DFT results

Calculations on CoIr$_{3}$ [Cmmm] with DFT-PBEsol yield a volume of 13.3 Å³ per atom. Calculations on Al$_{3}$InPSbAs$_{2}$ [Amm2] with DFT-PBE yield a volume of 25.8 Å³ per atom.